Computed values

| compound | system | theory | mean length of its Si–Si bonds with the surface prior to the kick [Å] | Si-F interatomic distance within the group, before the kick [Å] | net Bader charge on the group before the kick [e] |
|---|---|---|---|---|---|
| (110) face of silicon with F at a coverage of 2.4 nm⁻² substituting for H in an original termination of one H per outermost atom | recoil ejection of SiF from the surface, COM kick to SiF along the outward normal, 3 Si-Si bonds to slab, group's Si at depth 1.31 Å from topmost atom, A_cell = 1.25 nm², T = 0 K | r²SCAN | 2.34 | 1.63 | -0.15 |